First-principles data

ordered Sn₀.₈Ge₀.₂Se in I4 / r2SCAN+rVV10 / electron eff. mass (ab plane): 0.17 m₀ / effective electron mass in the c direction: 0.20 m₀